* monoclinic In3GaAl2As6 (Cm, No. 8), +1.2% biaxial strain in the (001) plane: r²SCAN photon energy at which the absorption coefficient reaches 10 μm⁻¹ 2.063 eV, reflectivity at 589 nm 36.57 %, refractive index at 589 nm 3.985, imaginary refractive index (589 nm) 0.530, refractive index at 193 nm 1.246, imaginary refractive index (193 nm) 2.621